Simulation summary

Fr2AsOF5 in I4mm (uniaxial [110] strain of -0.8%) was studied in PBEsol (remark: doubtful), where its directionally averaged hole effective mass (harmonic mean) equals 2.453 m0. Within vdW-DF2, ZnCaO2 in Pmmn ((001) plane strained biaxially by +2.4%, remaining dimensions unchanged) (remark: doubtful) is found to have a directionally averaged hole effective mass (harmonic mean) of 0.896 m0. Within PBEsol, AgC2N3 in Pnma (-1.2% biaxial strain parallel to (100)) (remark: doubtful) is found to have a directionally averaged hole effective mass (harmonic mean) of 1.181 m0. Within LAK, AlAsSiS in P3m1 (-1% biaxial strain in the (0001) plane) is found to have a directionally averaged hole effective mass (harmonic mean) of 0.600 m0 and a median of the optical transition energies of 5.586 eV. PtSSe in P6_3mc (lattice fixed to that of HfSSe) was studied in LDA, where its directionally averaged hole effective mass (harmonic mean) equals 1.361 m0. Within LAK, NiPtTi2Si2 in R3m is found to have a directionally averaged hole effective mass (harmonic mean) of 1.056 m0. Sr2SiCN4 in C2/m (-0.8% biaxial strain parallel to (001)) was studied in PBEsol, where its directionally averaged hole effective mass (harmonic mean) equals 1.185 m0, its E_strain equals 0.602 meV atom⁻¹ and its average in-plane stress (tensile positive) equals -0.637 GPa. Within WC, ZnMnF6 in P312 (remark: doubtful) is found to have a directionally averaged hole effective mass (harmonic mean) of 5.731 m0. Within r2SCAN, ZnN6 in C2 (+1.6% biaxial strain parallel to (010)) is found to have a directionally averaged hole effective mass (harmonic mean) of 1.763 m0, an E_strain of 0.237 meV atom⁻¹ and an average in-plane stress (tensile positive) of 0.522 GPa. LaY3Ge2Mo2O16 in C2 ((010) plane strained biaxially by +3%, remaining dimensions unchanged) was studied in r2SCAN (remark: doubtful), where its directionally averaged hole effective mass (harmonic mean) equals 6.036 m0. SnIn2PbO6 in R-3 was studied in GLLB-SC (remark: doubtful), where its directionally averaged hole effective mass (harmonic mean) equals 1.621 m0. C5H6N2O5 in P-1 ((001) plane strained biaxially by +2.4%, remaining dimensions unchanged) was studied in r2SCAN+D3(BJ), where its directionally averaged hole effective mass (harmonic mean) equals 2.318 m0, its E_strain equals 1.489 meV atom⁻¹ and its average in-plane stress (tensile positive) equals 1.042 GPa. Within PBEsol, ZnMgC in P-43m is found to have a directionally averaged hole effective mass (harmonic mean) of 0.498 m0, a median of the optical transition energies of 4.304 eV and a total-energy difference E − E(ordered F-43m) of 67.71 meV atom⁻¹. Cu2Rb5KBr4 in C2/m was studied in r2SCAN (remark: doubtful), where its directionally averaged hole effective mass (harmonic mean) equals 2.035 m0. Sr2GeO2Se2 in C2/m (lattice fixed to that of Sr2GeO2S2) was studied in PBEsol, where its directionally averaged hole effective mass (harmonic mean) equals 0.738 m0. Y2Sr2O2S3 in C2/m was studied in r2SCAN (remark: doubtful), where its directionally averaged hole effective mass (harmonic mean) equals 0.790 m0. Within BLYP, CdLi2GeS3Se in Cm (remark: doubtful) is found to have a directionally averaged hole effective mass (harmonic mean) of 1.454 m0. Within MS0, ScIn2B2N5 in R3m (remark: doubtful) is found to have a directionally averaged hole effective mass (harmonic mean) of 0.607 m0. CaSiSeO6 in P312 was studied in r2SCAN (remark: doubtful), where its directionally averaged hole effective mass (harmonic mean) equals 4.802 m0. Within vdW-DF-cx, C32H30O8S2 in P-1 (under 1 GPa pressure) is found to have a directionally averaged hole effective mass (harmonic mean) of 5.464 m0. Within HSE06, NaScO2 in R-3m (remark: doubtful) is found to have a directionally averaged hole effective mass (harmonic mean) of 0.972 m0. Within optPBE-vdW, BiScPb2O6 in R-3 (uniaxial [0001] strain of +0.75%) (remark: doubtful) is found to have a directionally averaged hole effective mass (harmonic mean) of 1.615 m0. Within r2SCAN+D3(BJ)+SOC, S2As2O9 in P2_1/c (under 2 GPa pressure) (remark: doubtful) is found to have a directionally averaged hole effective mass (harmonic mean) of 2.089 m0. Within rev-vdW-DF2, Al6Se5S in P3m1 (-3% biaxial strain in the (0001) plane) is found to have a directionally averaged hole effective mass (harmonic mean) of 0.462 m0, an E_strain of 16.98 meV atom⁻¹ and an average in-plane stress (tensile positive) of -3.826 GPa. Within r2SCAN+rVV10+SOC, Pb6H18F2N2Pd in C2/m is found to have a directionally averaged hole effective mass (harmonic mean) of 0.662 m0. Within HSE06+D3, OCl2 in I4_1/amd (remark: doubtful) is found to have a directionally averaged hole effective mass (harmonic mean) of 4.428 m0. Within PBEsol, Zn2Cd3STe4 in Cm (under 1 GPa pressure) is found to have a directionally averaged hole effective mass (harmonic mean) of 0.175 m0. anti-K2NiF4-type Sr4Sb2O was studied in WC, where its directionally averaged hole effective mass (harmonic mean) equals 0.265 m0. As2SeTe2 in R-3m was studied in rVV10 (remark: doubtful: the gap is so narrow that the bands may be inverted), where its directionally averaged hole effective mass (harmonic mean) equals 0.163 m0. Within r2SCAN, Mg2HgC3N6 in C2/m (remark: doubtful) is found to have a directionally averaged hole effective mass (harmonic mean) of 0.919 m0. Within r2SCAN, Sn2Cd2S3Se in Pmm2 is found to have a directionally averaged hole effective mass (harmonic mean) of 0.741 m0 and a median of the optical transition energies of 4.325 eV. CsBrF6 in R-3m (uniaxial [0001] strain of +1.5%) was studied in HSE06 (remark: doubtful), where its directionally averaged hole effective mass (harmonic mean) equals 6.357 m0.